Task: estimate the HSE06 result for the Mo-Rh-Co compound Mo<sub>3</sub>Rh<sub>2</sub>Co (space group P-6m2) (at 8 gigapascals) (remark: doubtful: the run may have ended in a false, metastable or unconverged electronic or spin state).
Answer: largest local spin magnetic moment μ<sub>spin</sub> 1.991 Bohr magnetons

Task: estimate the HSE06 result for the nickel gallium sulfide NiGa<sub>2</sub>S<sub>4</sub> (space group C2/m) (under uniaxial strain of -4.5% in the [010] direction).
Answer: largest local spin magnetic moment μ<sub>spin</sub> 1.541 Bohr magnetons

Q: What does LDA give for the barium molybdenum copper nitride Ba<sub>2</sub>MoCuN (space group P4/mmm) (remark: doubtful: the result may have an error that comes from the set-up or the analysis)?
A: The largest local spin magnetic moment μ<sub>spin</sub> is 0.537 Bohr magnetons.

Q: What does r²SCAN+rVV10 give for AuCrS2 (space group R-3m) (+1% biaxial strain in the (10-10) plane)?
A: The largest local spin magnetic moment μ<sub>spin</sub> is 2.887 Bohr magnetons.

Q: What does r²SCAN-L give for the lithium ruthenium fluoride LiRuF<sub>6</sub> (space group P312) (biaxially strained by +1.2% in the (0001) plane)?
A: The largest local spin magnetic moment μ<sub>spin</sub> is 2.082 Bohr magnetons, the strain energy is -0.097 meV/atom and the ⟨σ<sub>∥</sub>⟩ (tension positive) is 0.796 GPa.

When unstrained CuSO4 (CuSO4 type, Pnma) is measured, the ordered moment is 0.8 μB (for Cu, neutron diffraction).
Q: What does PBEsol give for CuSO<sub>4</sub> (space group I-4) (keeping the AgSO<sub>4</sub> lattice)?
A: The largest local spin magnetic moment μ<sub>spin</sub> is 0.630 Bohr magnetons.

Task: estimate the HSE06 result for the mercury rhodium fluoride HgRhF<sub>6</sub> (space group R-3).
Answer: largest local spin magnetic moment μ<sub>spin</sub> 0.689 Bohr magnetons

Task: estimate the vdW-DF-cx result for the manganese hafnium oxide MnHfO<sub>3</sub> (space group R-3).
Answer: largest local spin magnetic moment μ<sub>spin</sub> 4.426 Bohr magnetons

Q: What does r²SCAN give for the gadolinium niobium oxide GdNbO<sub>4</sub> (space group I4<sub>1</sub>/amd)?
A: The largest local spin magnetic moment μ<sub>spin</sub> is 6.932 Bohr magnetons.

Task: estimate the r²SCAN result for the cesium sodium chromium chloride CsNaCrCl<sub>6</sub> (space group P312) (keeping the CsNaMoCl<sub>6</sub> lattice).
Answer: largest local spin magnetic moment μ<sub>spin</sub> 2.275 Bohr magnetons

Q: What does PBEsol+U give for Fr2MoAgI6 (space group Fm-3m)?
A: The largest local spin magnetic moment μ<sub>spin</sub> is 2.378 Bohr magnetons.

Q: What does r²SCAN give for LiNi2IO6 (space group R3)?
A: The largest local spin magnetic moment μ<sub>spin</sub> is 1.649 Bohr magnetons.

Q: What does HSE06 give for the silver manganese indium telluride AgMnInTe<sub>3</sub> (space group P1) (biaxially strained by -3% in the (100) plane)?
A: The largest local spin magnetic moment μ<sub>spin</sub> is 4.442 Bohr magnetons.

Task: estimate the HSE12 result for rutile VO<sub>2</sub>.
Answer: largest local spin magnetic moment μ<sub>spin</sub> 0.887 Bohr magnetons

Task: estimate the r²SCAN+rVV10 result for Rb<sub>2</sub>CuBr<sub>3</sub>Cl (space group Amm2) (remark: not the ground state).
Answer: largest local spin magnetic moment μ<sub>spin</sub> 0.498 Bohr magnetons

Q: What does PBEsol give for Bi2CeLi3 (space group No. 164) (+1.5% biaxial (10-10) strain at constant perpendicular cell length)?
A: The largest local spin magnetic moment μ<sub>spin</sub> is 0.967 Bohr magnetons, the strain energy is 3.031 meV/atom and the ⟨σ<sub>∥</sub>⟩ (tension positive) is 1.361 GPa.

Task: estimate the PBEsol result for the titanium nickel silicide TiNi<sub>2</sub>Si<sub>2</sub> (space group P4/mbm) (keeping the MoNi<sub>2</sub>Si<sub>2</sub> lattice) (remark: doubtful).
Answer: largest local spin magnetic moment μ<sub>spin</sub> 0.134 Bohr magnetons

Task: estimate the r²SCAN result for SrCoS<sub>2</sub>O<sub>8</sub> (space group C2/m).
Answer: largest local spin magnetic moment μ<sub>spin</sub> 2.658 Bohr magnetons

Q: What does PBEsol give for TiNiGe (space group P-6m2) (on the lattice of TiIrGe) (remark: doubtful)?
A: The largest local spin magnetic moment μ<sub>spin</sub> is 0.000 Bohr magnetons.

Task: estimate the HSE06 result for Cu<sub>2</sub>SiO<sub>4</sub> (space group I-42d) (biaxially strained by +1.6% in the (001) plane).
Answer: largest local spin magnetic moment μ<sub>spin</sub> 0.804 Bohr magnetons, strain energy 3.323 meV/atom and ⟨σ<sub>∥</sub>⟩ (tension positive) 2.994 GPa

Q: What does WC give for Sr<sub>2</sub>MnCdO<sub>2</sub>Se<sub>2</sub> (space group Cm)?
A: The largest local spin magnetic moment μ<sub>spin</sub> is 4.211 Bohr magnetons.

Q: What does LDA (VWN) give for BaFeAsO<sub>6</sub> (space group P312) (keeping the BaRuAsO<sub>6</sub> lattice)?
A: The largest local spin magnetic moment μ<sub>spin</sub> is 2.225 Bohr magnetons.

Q: What does PBEsol give for LiFe<sub>2</sub>IO<sub>6</sub> (space group R3) (keeping the LiNi<sub>2</sub>IO<sub>6</sub> lattice)?
A: The largest local spin magnetic moment μ<sub>spin</sub> is 3.410 Bohr magnetons.

Task: estimate the WC result for CuGeF<sub>6</sub> (space group P-1).
Answer: largest local spin magnetic moment μ<sub>spin</sub> 0.722 Bohr magnetons